DFT results

rhombohedral ordered BaSe0.5Te0.5 (R-3m) was studied in DSH, where its theoretical band gap equals 2.98 eV.
tetragonal aluminium niobate (I-4m2) was studied in HSE06, where its theoretical smallest direct gap equals 3.237 eV.
NiAgIn4 (P4/mmm) was studied in r²SCAN, where its lowest optical phonon at the zone centre (negative if imaginary) equals 72.17 cm⁻¹.
Within HSE06, rhombohedral bismuth is found to have a theoretical band gap of 0.00 eV. In the lab, it shows a smallest direct gap of 0.01 eV (0 K, L-point gap of a semimetal, indirect band overlap).